ωB97M-V//ωB97X-D3(BJ) run on gaseous MnCl(CO), name: carbonylchloromanganese finished: cation energy change on optimisation from the neutral molecule's geometry = -0.55 eV
PBEsol (partly with r²SCAN force constants) + T-matrix and Boltzmann transport run on gallium arsenide, magnesium interstitial, +2 charge state, excluding phonon scattering by free carriers (remark: the same calculation in r2SCAN missed its lab check on dopants that give free carriers; the defect's scattering is probably a little low) finished: lattice thermal conductivity κL (300 K, 1e17 defects/cm³) = 35.9 W/m-K, kL (300 K, defect conc. 1e18 cm⁻³) = 35.8 W/m-K, κL at 300 K with 1 × 10¹⁹ defects/cm³ = 34.3 W/m-K, phononic thermal conductivity at 300 K with 1 × 10²⁰ defects per cubic centimeter = 26.2 W/m-K, phonon thermal conductivity at 300 K and a defect density of 1 × 10²¹ cm⁻³ = 14.0 W/m-K
DD-PBE0 on HSE06 geometries run on cubic diamond (carbon), substitutional copper, charge -2, spin 1/2, about Cs symmetry, nucleus: C with 3 C at 1.48 to 1.50 Å and 1 Cu at 1.78 Å, 1.78 Å from the atom with the most spin, mean of 2 alike finished: carbon-13 contact hyperfine coupling = 5.75 MHz, dipolar part of the ¹³C hyperfine interaction, (A∥ − A_iso)/2 = 7.55 MHz, spin density integrated over the atom's Voronoi cell = 0.055 electrons
HSE06 + one-dimensional multiphonon theory run on beta-silicon nitride in No. 176, selenium atom occupying a nitrogen lattice site, on N bonded to 3 Si at 1.73 Å on average, magnetization 1 μB per cell at charge +2 and 0 μB per cell at charge +1, not the lowest-energy form at charge +1 (remark: such values missed their lab check badly, and real capture can be far faster) finished: hole-capture cross section of the +1 charge state at 300 K, direct multiphonon process = 6.6e-19 cm², hole-capture cross section of the +1 charge state at 150 K, direct multiphonon process = 4.6e-20 cm², hole-capture cross section of the +1 charge state at 450 K, direct multiphonon process = 2.3e-18 cm², Cp (300 K, direct multiphonon capture, defect charge q = +1 before capture) = 7.6e-12 cm³/s, local Arrhenius activation energy of the cross-section for capturing a hole at charge +1, near 300 K = 0.09 eV
r²SCAN-D4/SMD//B3LYP-D4 run on aqueous cleavage of the Hf-O bond of Hf(OH)3-OY(OH)2(H2O) (a cluster model of doped or mixed HfO2) by water, microsolvated by 3 additional waters, hydrolysis in pure water (remark: this method missed its lab check; includes the metal's uptake of water; the metal may hold too few waters; forms with a further bridge, which can be much lower, were left out) finished: Gibbs free energy of the reactant complex relative to the separated reactants at 25 °C = -106.2 kJ mol⁻¹, Gibbs energy of the activated complex for hafnium–oxygen bond rupture minus that of the isolated reactants at 25 °C = -52.5 kJ mol⁻¹, Gibbs free energy of the product complex relative to the separated reactants at 25 °C = -58.5 kJ mol⁻¹
B3LYP-D4/C-PCM with 12 explicit outer waters run on aqueous [NbO(C4H4O6)(OH)2]⁻, octahedral, singlet, ligand bound by 1 alcohol OH and 2 carboxyl O, protonated at alcohol O and coordinated alcohol O; ligand, in any protonation state: L-tartrate finished: ⟨r(Nb–O_carboxyl)⟩ = 2.115 Å, mean bond length from Nb to the ligand's alcohol OH = 2.359 Å, average Nb=O bond length = 1.756 Å, mean Nb–O(hydroxido) bond length = 1.950 Å, total number of HBs donated to the outer solvating waters = 3, no. of H-bonds accepted from outer H₂O = 8
r²SCAN on r²SCAN+rVV10 geometries run on amorphous GeS2 network, reaction Ge-S + H2O → Ge-OH + H-S of one molecule with one Ge-S bond, averaged over 3 representative bonds (remark: barely checked against measurements; a learned potential made the glass; probably about 0.2 eV too low, to judge by coupled cluster on molecules; a higher saddle may lie on the way; at some sites a higher saddle may lie on the way; at some sites it includes the molecule's move from another atom, where it may react more easily) finished: Ea (from the molecule's lowest state next to the bond) = 0.96 eV
r²SCAN-D4//ωB97X-D3(BJ) run on electron-attachment-induced cleavage of vapor-phase SiFCl2 into neutral SiFCl and the atomic chlorine anion (remark: not checked against measurements) finished: thermochemical threshold at 0 K = -0.49 eV
transition-state theory on r²SCAN+rVV10 run on clean TiN(100) surface, reaction Ru(chd)(CO)3 → Ru(chd)(CO)2* + CO* (Ru(chd)(CO)3 = tricarbonyl(1,3-cyclohexadiene)ruthenium) at a full inhibitor layer of pyridine (bound by pyridine → C5H4N* + ½ H2; 4.5 per nm²), less one molecule per cell,, 1.78 nm² surface unit cell, gas-phase pressure of 10 Pa (remark: not checked against measurements; the product can fall back, so it assumes a further step that takes 1 s; with estimated vibrations) finished: log10(net TOF / s⁻¹) at 150 °C, without competing reactions = -17.1, log10(net TOF / s⁻¹) at 250 °C, without competing reactions = -16.8, log10(net TOF / s⁻¹) at 350 °C, without competing reactions = -16.5
transition-state theory on r²SCAN+rVV10 run on bare Cu(111), bis(ethylcyclopentadienyl)ruthenium adsorbed on a full inhibitor layer of 1-hexyne (bound by BuCCH → C6H9* + ½ H2; 6.1 per nm²), 1.48 nm² cell, gas at 10 Pa (remark: not checked against measurements; with estimated vibrations) finished: log₁₀ of the equilibrium fractional surface coverage of the undissociated molecule at 250 °C, reactions excluded = -11.2
DFT (r2SCAN) run on zinc oxide, nitrogen interstitial, spin magnetic moments of 0 and 1 μB in charge states +3 and +2, respectively (remark: the same atoms are lower as another defect; one charge is never the lowest (negative U); one charge would lose its carrier to a band; this method missed its lab check) finished: charge-state transition level (3+/2+) referenced to the VBM = -0.19 eV, charge-state transition level (3+/2+) under the CBM = 1.45 eV
hybrid DFT (HSE06) run on Se_S point defect in suspended monolayer GaS (remark: the defect holds the carrier little better than the perfect sheet does; such values missed their lab check) finished: charge-state transition level (1+/0) referenced to the VBM = -0.28 eV, charge-state transition level (1+/0) under the CBM = 3.52 eV, absolute (+1/0) transition level (vacuum level = 0) = -7.06 eV, charge-state transition level (0/2-) referenced to the VBM = 3.89 eV, charge-state transition level (0/2-) under the CBM = -0.65 eV, absolute (0/-2) transition level (vacuum level = 0) = -2.89 eV
DFT (PBEsol) run on polar o-Hf0.5Zr0.5O2 with 3.12% of the cations replaced by Mg and 1.56% of the O sites left vacant as compensation, single-domain (001) epitaxial film at +1% in-plane biaxial strain, single Zr16Hf15MgO63 SQS, 1 ∥ long axis, 3 ∥ polarization defined relative to the fluorite phase (remark: not checked against measurements) finished: effective piezoelectric coefficient d33,f of a clamped film along the film normal = -4.47 pm/V
ωB97M-V/C-PCM//B3LYP-D4 run on aqueous cleavage of the Hf-O bond of Hf(OH)3-OHf(OH)3 (a cluster model of HfO2) by oxalic acid, explicit solvation by 3 further H2O, 1 mol dm⁻³ etchant, mechanism in which the metal first coordinates the new ligand (remark: this method missed its lab check; rough, as its top isn't a saddle; the metal has fewer neighbors than in many solids, so may react far more easily than its film; the metal may hold too few waters; ωB97M-V's barriers on metals are below measured ones; forms with a further bridge, which can be much lower, were left out) finished: Δ‡G at 25 °C (greatest increase from the reactants or any preceding local minimum) = 81.1 kJ mol⁻¹, log10 k (Eyring, per bond, k in s⁻¹, 25 °C, 1 M etchant) = -1.4
ωB97M-V/SMD//B3LYP-D4 with no outer waters run on [In(C2H7NO)2(H2O)2]³⁺ in aqueous solution, distorted octahedral, singlet, ligand bound by 2 alcohol OH and 2 amine N, protonated at coordinated alcohol O ×2; ligand, in any protonation state: ethanolamine finished: lowest Wiberg bond order from In to the ligand's amine N = 0.41, highest Wiberg bond order from In to the ligand's amine N = 0.42, lowest Wiberg bond order from In to the ligand's alcohol OH = 0.28, highest Wiberg bond order from In to the ligand's alcohol OH = 0.29, lowest In–H2O bond order (Wiberg) = 0.31, max Wiberg BO for In–aqua bonds = 0.32
transition-state theory on optB88-vdW//r²SCAN+rVV10 run on clean (010) surface of orthorhombic NiSi (Pnma, b < a and b < c), reaction SiMe3(NMe2) → C5H14NSi* + H* (by C-H scission; SiMe3(NMe2) = (dimethylamino)trimethylsilane), 1.13 nm² surface unit cell, gas-phase pressure of 10 Pa (remark: r2SCAN+rVV10 missed its lab check on sticking probabilities; assumes that the H is carried off; the slab has a lower form; with estimated vibrations) finished: log10(net TOF / s⁻¹) at 150 °C, without competing reactions = -0.6, log10(net TOF / s⁻¹) at 250 °C, without competing reactions = -0.8, log10(net TOF / s⁻¹) at 350 °C, without competing reactions = -1.1, log10(net TOF / s⁻¹) at 450 °C, without competing reactions = -1.3